formula	symmetry	theory	result
C₆H₁₄N₄S₂	P1̄	r²SCAN+rVV10 shifted to the HSE06 gap	refractive index at 589 nm (at 57° from a) 1.60; refractive index at 589 nm (at 23° from c) 1.81; refractive index at 589 nm (at 33° from a) 1.83
Ba₇Sn₃O₂	Cmmm	DFT-r2SCAN	nearest neighbours (Ba–O) 2.67 Å; nearest neighbours (Ba–Sn) 3.67 Å
Ce₂US₅	Pnma	DFT-r2SCAN	electron mass (along b) 0.56 m_e; electron mass (along a) 1.1 m_e; electron mass (along c) 1.2 m_e
Pr₃Si₂S₈I	C2/c	DFT-r2SCAN	mean Bader basin volume (Pr) 19.9 Å³; mean Bader basin volume (Si) 5.3 Å³; mean Bader basin volume (S) 28.3 Å³; mean Bader basin volume (I) 46.2 Å³
C₁₆H₁₂Br₂CuN₈	P1̄	r²SCAN+rVV10	net magnetic moment 0.0 μB/atom
C4HBr2NO2	P21/c	r²SCAN + SOC	r2SCAN gap with the coupling 2.12 eV
RbAgSeO₄	P6₃	DFT-r2SCAN	electrons per atom (filled shells, O 2p) 4.9; band centre from the valence band top (filled shells, O 2p) -2.91 eV
Zr₄Co₇Si₆	Im3̄m	DFT-r2SCAN	formation energy -0.7 eV/atom